Relaxed structures from a DFT study of these cases:
- S in place of one Al atom in the top plane of the Al-terminated NiAl(100) surface
- S in place of one Al atom 2.9 Å below the Al-terminated NiAl(100) surface
- S in place of one Al atom 5.7 Å below the Al-terminated NiAl(100) surface

They can include metastable forms, forms that only their symmetry keeps from distorting, and reference structures, such as a clean host or a free molecule. Many lattices were held, and may come from another functional. Learned potentials proposed many of the starting structures, and made any amorphous part.

A slab (39 Al, 32 Ni and 1 S atoms), relaxed in rev-vdW-DF2 with the first 24 atoms held:
72
Lattice="8.1419 0 0 0 8.1419 0 0 0 25" pbc="T T F"
Al 2.035 0 5.5
Al 6.106 0 5.5
Al 0 2.035 5.5
Al 4.071 2.035 5.5
Al 2.035 4.071 5.5
Al 6.106 4.071 5.5
Al 0 6.106 5.5
Al 4.071 6.106 5.5
Ni 0 0 6.939
Ni 4.071 0 6.939
Ni 2.035 2.035 6.939
Ni 6.106 2.035 6.939
Ni 0 4.071 6.939
Ni 4.071 4.071 6.939
Ni 2.035 6.106 6.939
Ni 6.106 6.106 6.939
Al 2.035 0 8.379
Al 6.106 0 8.379
Al 0 2.035 8.379
Al 4.071 2.035 8.379
Al 2.035 4.071 8.379
Al 6.106 4.071 8.379
Al 0 6.106 8.379
Al 4.071 6.106 8.379
Ni 0 0 9.831
Ni 2.031 2.035 9.841
Ni 6.109 2.036 9.841
Ni 0 4.071 9.83
Ni 4.071 4.074 9.841
Ni 2.036 6.106 9.83
Ni 6.108 6.107 9.83
Ni 4.071 8.138 9.841
Al 0.001 6.106 11.246
Al 4.07 2.036 11.258
Al 8.14 2.035 11.261
Al 2.032 4.074 11.259
Al 6.109 4.075 11.26
Al 4.072 6.106 11.261
Al 2.032 8.138 11.26
Al 6.11 8.139 11.26
Ni 2.025 2.035 12.669
Ni 6.115 2.036 12.672
Ni -0.001 4.078 12.695
Ni 4.07 4.081 12.672
Ni 2.028 6.107 12.696
Ni 6.115 6.107 12.695
Ni 0.002 8.133 12.697
Ni 4.072 8.133 12.669
Al 0.001 2.035 14.148
Al 4.067 2.034 14.096
Al 2.031 4.074 14.12
Al 6.11 4.075 14.122
Al 4.072 6.108 14.148
Al 8.14 6.103 14.106
Al 2.037 8.141 14.123
Al 6.111 8.137 14.121
Ni 6.098 2.034 15.539
Ni 4.068 4.064 15.54
Ni 4.081 0.005 15.553
Ni 2.04 2.042 15.552
Ni -0.001 4.087 15.691
Ni 2.01 6.114 15.683
Ni 6.122 6.106 15.692
Ni 0.013 8.116 15.68
S 8.137 6.102 16.806
Al 2.113 0.075 17.002
Al 6.046 0.071 17.001
Al 4.071 2.037 16.957
Al 8.137 2.029 17.008
Al 2.106 4.004 17.002
Al 6.033 3.998 17
Al 4.065 6.103 17.008

A slab (39 Al, 32 Ni and 1 S atoms), relaxed in rev-vdW-DF2 with the first 24 atoms held:
72
Lattice="8.1419 0 0 0 8.1419 0 0 0 25" pbc="T T F"
Al 2.035 0 5.5
Al 6.106 0 5.5
Al 0 2.035 5.5
Al 4.071 2.035 5.5
Al 2.035 4.071 5.5
Al 6.106 4.071 5.5
Al 0 6.106 5.5
Al 4.071 6.106 5.5
Ni 0 0 6.939
Ni 4.071 0 6.939
Ni 2.035 2.035 6.939
Ni 6.106 2.035 6.939
Ni 0 4.071 6.939
Ni 4.071 4.071 6.939
Ni 2.035 6.106 6.939
Ni 6.106 6.106 6.939
Al 2.035 0 8.379
Al 6.106 0 8.379
Al 0 2.035 8.379
Al 4.071 2.035 8.379
Al 2.035 4.071 8.379
Al 6.106 4.071 8.379
Al 0 6.106 8.379
Al 4.071 6.106 8.379
Ni 0 0.001 9.846
Ni 2.032 2.037 9.837
Ni 6.109 2.037 9.837
Ni 0 4.076 9.832
Ni 4.071 4.072 9.844
Ni 2.033 6.105 9.84
Ni 6.109 6.104 9.84
Ni 4.071 8.138 9.828
Al 0 2.044 11.268
Al 4.07 2.034 11.259
Al 2.03 4.071 11.269
Al 6.112 4.071 11.269
Al 0 6.11 11.274
Al 4.071 6.102 11.266
Al 2.032 8.14 11.261
Al 6.11 8.139 11.26
Ni 0 0.008 12.681
Ni 2.047 2.027 12.695
Ni 6.095 2.027 12.694
Ni 0 4.093 12.7
Ni 4.071 4.062 12.665
Ni 2.039 6.107 12.705
Ni 6.103 6.107 12.705
Ni 4.071 8.139 12.652
Al 0 2.1 14.129
Al 2.032 4.064 14.139
Al 6.109 4.063 14.139
Al 2.09 8.133 14.146
Al 6.052 8.133 14.146
Al 4.071 1.996 14.158
Al 0 6.101 14.212
Al 4.071 6.122 14.159
Ni 0 0.086 15.355
Ni 4.071 4.044 15.526
Ni 2.064 6.099 15.615
Ni 6.077 6.099 15.616
Ni 2.031 1.987 15.664
Ni 6.112 1.987 15.664
Ni 0 4.112 15.668
Ni 4.071 8.106 15.884
Al 0 2.094 17.006
Al 4.071 2.076 16.997
Al 2.043 4.087 16.966
Al 6.099 4.087 16.966
Al 4.07 6.015 17.029
Al 1.808 8.044 17.004
Al 6.334 8.044 17.004
S 0 0.372 18.583

A slab (39 Al, 32 Ni and 1 S atoms), relaxed in rev-vdW-DF2 with the first 24 atoms held:
72
Lattice="8.1419 0 0 0 8.1419 0 0 0 25" pbc="T T F"
Al 2.035 0 5.5
Al 6.106 0 5.5
Al 0 2.035 5.5
Al 4.071 2.035 5.5
Al 2.035 4.071 5.5
Al 6.106 4.071 5.5
Al 0 6.106 5.5
Al 4.071 6.106 5.5
Ni 0 0 6.939
Ni 4.071 0 6.939
Ni 2.035 2.035 6.939
Ni 6.106 2.035 6.939
Ni 0 4.071 6.939
Ni 4.071 4.071 6.939
Ni 2.035 6.106 6.939
Ni 6.106 6.106 6.939
Al 2.035 0 8.379
Al 6.106 0 8.379
Al 0 2.035 8.379
Al 4.071 2.035 8.379
Al 2.035 4.071 8.379
Al 6.106 4.071 8.379
Al 0 6.106 8.379
Al 4.071 6.106 8.379
Ni 2.054 2.034 9.841
Ni 6.088 2.037 9.841
Ni 4.068 4.073 9.842
Ni 8.14 4.089 9.842
Ni 2.037 6.105 9.842
Ni 6.105 6.109 9.842
Ni 0.002 8.124 9.841
Ni 4.073 8.14 9.842
Al 0.001 2.035 11.135
Al 4.07 2.035 11.281
Al 2.042 4.078 11.266
Al 6.091 4.087 11.265
Al 0 6.107 11.281
Al 4.071 6.107 11.28
Al 2.051 8.127 11.266
Al 6.099 8.135 11.266
Ni 0.013 0.01 12.7
Ni 2.026 2.023 12.704
Ni 6.117 2.049 12.698
Ni 4.063 4.077 12.706
Ni 8.128 4.062 12.702
Ni 2.042 6.098 12.707
Ni 6.101 6.115 12.707
Ni 4.08 8.136 12.707
S 0 2.036 13.682
Al 4.073 2.037 14.131
Al 0 6.107 14.131
Al 6.125 0.02 14.223
Al 2.018 4.054 14.224
Al 6.09 4.087 14.237
Al 4.071 6.106 14.157
Al 2.051 8.125 14.235
Ni 2.089 6.074 15.647
Ni 6.054 6.143 15.65
Ni 4.104 8.09 15.643
Ni 4.036 4.126 15.653
Ni 2.379 1.978 15.838
Ni 5.758 2.095 15.848
Ni 8.085 4.417 15.841
Ni 0.059 7.796 15.846
Al 8.139 2.036 16.159
Al 6.154 0.049 17.012
Al 1.988 4.024 17.013
Al 6.068 4.113 17.079
Al 4.07 6.112 17.081
Al 2.074 8.106 17.083
Al 4.065 2.035 17.432
Al 0 6.105 17.433

A slab (39 Al, 32 Ni and 1 S atoms), relaxed in rev-vdW-DF2 with the first 24 atoms held:
72
Lattice="8.1419 0 0 0 8.1419 0 0 0 25" pbc="T T F"
Al 2.035 0 5.5
Al 6.106 0 5.5
Al 0 2.035 5.5
Al 4.071 2.035 5.5
Al 2.035 4.071 5.5
Al 6.106 4.071 5.5
Al 0 6.106 5.5
Al 4.071 6.106 5.5
Ni 0 0 6.939
Ni 4.071 0 6.939
Ni 2.035 2.035 6.939
Ni 6.106 2.035 6.939
Ni 0 4.071 6.939
Ni 4.071 4.071 6.939
Ni 2.035 6.106 6.939
Ni 6.106 6.106 6.939
Al 2.035 0 8.379
Al 6.106 0 8.379
Al 0 2.035 8.379
Al 4.071 2.035 8.379
Al 2.035 4.071 8.379
Al 6.106 4.071 8.379
Al 0 6.106 8.379
Al 4.071 6.106 8.379
Ni 0.003 0 9.843
Ni 2.036 2.039 9.835
Ni 6.106 2.037 9.845
Ni 0.004 4.071 9.835
Ni 4.067 4.071 9.833
Ni 2.036 6.103 9.833
Ni 6.106 6.106 9.849
Ni 4.071 0 9.851
S 6.075 8.125 11.246
Al 2.033 0 11.268
Al 0.024 2.058 11.268
Al 4.044 2.066 11.267
Al 2.033 4.07 11.267
Al 6.107 4.069 11.268
Al 0.028 6.082 11.268
Al 4.04 6.075 11.267
Ni 4.085 0 12.682
Ni 8.136 0 12.692
Ni 2.036 2.04 12.703
Ni 6.105 2.026 12.688
Ni 0.003 4.071 12.702
Ni 4.066 4.072 12.704
Ni 2.036 6.103 12.704
Ni 6.106 6.118 12.684
Al 2.038 0 14.132
Al 4.08 2.027 14.149
Al 8.132 2.027 14.148
Al 2.034 4.071 14.147
Al 6.105 4.072 14.131
Al 4.079 6.115 14.15
Al 8.133 6.115 14.148
Al 6.109 0.001 14.191
Ni 2.034 2.031 15.616
Ni 4.073 4.071 15.618
Ni 8.134 4.07 15.616
Ni 2.035 6.111 15.619
Ni 0.004 0 15.662
Ni 4.073 0.001 15.663
Ni 6.105 2.038 15.664
Ni 6.105 6.106 15.662
Al 2.038 0.001 17
Al 6.109 0.001 17.029
Al 0.013 2.048 17.008
Al 4.056 2.049 17.008
Al 2.033 4.071 16.998
Al 6.104 4.072 17.001
Al 0.011 6.093 17.006
Al 4.058 6.095 17.007
